{"formula": "Si dangling bond (backed by one Ge, one O and one Si) with added SH near the interface of HfO2/SiO2 on Si0.5Ge0.5(001) strained to Si", "case": "0.6 Å inside Si₀.₅Ge₀.₅ from interface 1, the top Si₀.₅Ge₀.₅ (001) surface capped by SiO₂", "xc": "HISS", "remark": "one site in one model; the site was built around H, so may be tight; a lower structure may be missing; not checked against measurements", "passivation reaction energy (negative if exothermic) exchanging atoms with orthorhombic S8 and H2 molecules (Fermi level at mid-gap of Si0.5Ge0.5) [eV]": -1.59, "passivation energy ΔE_pass with H₂S as precursor and 1/2 H₂ as by-product (negative = exothermic), E_F at midgap of Si₀.₅Ge₀.₅ [eV]": -1.09}
{"formula": "a Ge dangling bond (backed by two Ge and one O) with added SH near the interface of Al2O3 on Ge(001)", "case": "0.8 Å into the Ge from interface 1, the upper (001) face of Ge against Al2O3", "xc": "r2SCAN", "remark": "one site in one model; the site was built around H, so may be tight; a lower structure may be missing; not checked against measurements", "passivation reaction energy (negative if exothermic) exchanging atoms with orthorhombic S8 and H2 molecules (Fermi level at mid-gap of Ge) [eV]": -0.90, "ΔE_pass (from H₂S, 1/2 H₂ released, E_F at Ge midgap, negative if exothermic) [eV]": -0.61}
{"formula": "Si dangling bond (backed by two Si and one Ge) with added SH near the interface of HfO2/SiO2 on Si0.75Ge0.25(001) strained to Si", "case": "0.5 Å inside Si₀.₇₅Ge₀.₂₅ from interface 1, the top Si₀.₇₅Ge₀.₂₅ (001) surface capped by SiO₂", "xc": "HSE06", "remark": "one site in one model; the site was built around H, so may be tight; a lower structure may be missing; its depth differs with its charge; not checked against measurements", "passivation reaction energy (negative if exothermic) exchanging atoms with orthorhombic S8 and H2 molecules (Fermi level at mid-gap of Si0.75Ge0.25) [eV]": -1.84, "passivation energy ΔE_pass with H₂S as precursor and 1/2 H₂ as by-product (negative = exothermic), E_F at midgap of Si₀.₇₅Ge₀.₂₅ [eV]": -1.41}